Computed values

compound; space group; case; method; result
MgCd4Se2Te3; I-4m2; -; HSE06; "calculated minimum vertical band gap 1.587 eV; hole effective mass (harmonic mean over directions) 0.301 m₀"
LiAgB2Se4; I-4; on the lattice of LiAgB2S4; DD-r2SCANH; calculated minimum vertical band gap 3.111 eV